DFT results

- shorted metal-ferroelectric-metal structure of Pca2_1 Hf0.5Zr0.5O2(001) with Ta-terminated TaC(111) as top and bottom electrodes, abrupt monodomain MFM stack, ordered alloy of 8 cation layers, rs-TaC strained to the ferroelectric's lattice, P with respect to cubic fluorite: RPBE on r2SCAN+rVV10 geometries (remark: not checked against measurements) out-of-plane internal field E_int in the film (positive if parallel to the polarization) 4.2 MV/cm
- tetragonal P4mm KNbO3(001) ferroelectric capacitor with Ag(001) electrodes under short-circuit boundary conditions, 17 cation planes thick, ending in NbO2, fcc Ag strained to fit the film, started as one domain, polarity named as it started: TASK on r2SCAN+rVV10 geometries (remark: not checked against measurements; the film split into two opposed domains, so its polarization and field are only means; sensitive to the k-mesh; carriers spilled into the film in r2SCAN+rVV10, so barriers and fields reflect a pinned band edge, not the interface; rough, as the potential in the film isn't linear) out-of-plane internal field E_int in the film (positive if parallel to the polarization) 0.2 MV/cm
- Pt(111)/Pca2_1-Hf0.5Zr0.5O2(111)/Pt(111) junction in short circuit, 6 cation planes thick, ordered alloy, fcc Pt strained to fit the film, abrupt single-domain model, polarization counted from cubic fluorite, with 1/2 O removed for each outermost cation at its top interface, polarized toward the top interface: RPBE on r2SCAN+rVV10 geometries (remark: not checked against measurements; an electrode reconstructed) out-of-plane internal field E_int in the film (positive if parallel to the polarization) -1.4 MV/cm
- wurtzite-structured Al0.75Y0.25N(0001) thin film with zirconium (0001) top and bottom electrodes shorted together, thickness: 8 cation planes, alloy ordering: zigzag chains of the minority cation, electrodes: hcp Zr strained to the film, domain state: single: r2SCAN+rVV10 (remark: not checked against measurements; an interface reacted; a band edge is near the Fermi level in r2SCAN+rVV10, so carriers may spill into the film) out-of-plane internal field E_int in the film (positive if parallel to the polarization) 6.8 MV/cm
- shorted metal-ferroelectric-metal structure of Pca2_1 Hf0.5Zr0.5O2(001) with Ti-terminated TiC(111) as top and bottom electrodes, abrupt monodomain MFM stack, ordered alloy of 8 cation layers, rs-TiC strained to the ferroelectric's lattice, P with respect to cubic fluorite: LDA on r2SCAN+rVV10 geometries (remark: not checked against measurements; the film became distorted at an interface) out-of-plane internal field E_int in the film (positive if parallel to the polarization) -2.2 MV/cm
- (0001)-oriented wurtzite Al0.67Sc0.33N between shorted (110)-oriented molybdenum electrodes, 8 cation planes thick, ordered alloy with zigzag chains of the rarer cation, bcc Mo strained to fit the film, abrupt single-domain model, with Ta in place of the metal of the electrode's first plane at its top interface, polarized away from the top interface: r2SCAN+rVV10 (remark: not checked against measurements) out-of-plane internal field E_int in the film (positive if parallel to the polarization) 4.1 MV/cm
- zero-bias MIM junction of FE HfO2(111) (Pca2_1) with Ru(0001) on both sides, 10 cation layers, hexagonal close-packed Ru strained into lattice match with the film, sharp-interface monodomain model, P relative to Fm-3m fluorite: r2SCAN+rVV10 (remark: not checked against measurements) out-of-plane internal field E_int in the film (positive if parallel to the polarization) 1.1 MV/cm
- (0001)-oriented wurtzite Al0.67Sc0.33N between short-circuited titanium-terminated TiN(111) electrodes, 8 cation planes thick, ordered alloy with zigzag chains of the rarer cation, rock-salt TiN strained to fit the film, abrupt single-domain model, with Al in place of all the outermost cations at its top interface, polarized away from the top interface: RPBE on r2SCAN+rVV10 geometries (remark: not checked against measurements; the electrode is strained by up to 5.6%) out-of-plane internal field E_int in the film (positive if parallel to the polarization) 6.0 MV/cm
- (0001)-oriented wurtzite Al0.67Sc0.33N between shorted (110)-oriented tungsten electrodes, 10 cation layers thick, ordered alloy with zigzag minority-cation chains, bcc W strained to match the film, abrupt interfaces, single domain: PBEsol on r2SCAN+rVV10 geometries (remark: not checked against measurements) out-of-plane internal field E_int in the film (positive if parallel to the polarization) 2.1 MV/cm
- a shorted capacitor of polar (Pca21) Hf0.5Zr0.5O2 (001) on Ti-ended TiN(111) and under Nb-ended NbN(111), 8 cation planes thick, ordered alloy, rock-salt TiN and rock-salt NbN strained to fit the film, abrupt single-domain model, polarization counted from cubic fluorite, polarized away from the top interface: PBEsol on r2SCAN+rVV10 geometries (remark: not checked against measurements; an electrode reconstructed; the film became distorted at an interface) out-of-plane internal field E_int in the film (positive if parallel to the polarization) -2.9 MV/cm
- zero-bias MIM junction of FE Hf0.5Zr0.5O2(001) (Pca2_1) with Mo(110) on both sides, film: ordered alloy of 8 cation planes, electrodes: bcc Mo strained to the film, interfaces: abrupt, single domain, P reference: cubic fluorite, added O at top interface: 1/2 per outermost cation, P direction: toward top interface: TASK on r2SCAN+rVV10 geometries (remark: not checked against measurements) out-of-plane internal field E_int in the film (positive if parallel to the polarization) 0.0 MV/cm
- shorted metal-ferroelectric-metal structure of Pca2_1 Hf0.5Zr0.5O2(001) with Ti-terminated TiN(111) as top and bottom electrodes, 8 cation planes thick, ordered alloy, rock-salt TiN strained to fit the film, single domain, polarization counted from cubic fluorite, with Sn in place of all the outermost cations at its top interface, polarized toward the top interface: r2SCAN+rVV10 (remark: not checked against measurements; an interface reacted) out-of-plane internal field E_int in the film (positive if parallel to the polarization) 4.2 MV/cm
- slab of Pca2_1 ZrO2(001) in contact on both sides with the Ni face of short-circuited NiSi2(001) electrodes, single-domain film of 8 cation layers, abrupt interfaces, fluorite NiSi2 coherently strained to the film, cubic fluorite as the polarization reference: self-consistent HSE06 on r2SCAN+rVV10 geometries (remark: not checked against measurements; the electrode is strained by up to 5.8%; sensitive to the k-mesh; a hybrid is unreliable in the metal) out-of-plane internal field E_int in the film (positive if parallel to the polarization) 2.0 MV/cm
- zero-bias MIM junction of FE Hf0.5Zr0.5O2(001) (Pca2_1) with W(110) on both sides, 8 cation planes thick, ordered, bcc W electrode strained to the film, abrupt single-domain, cubic fluorite reference for P, outermost cation plane at the top interface fully replaced by Nb, 1/2 O excess per outermost cation there, P oriented away from the top interface: RPBE on r2SCAN+rVV10 geometries (remark: not checked against measurements) out-of-plane internal field E_int in the film (positive if parallel to the polarization) 1.6 MV/cm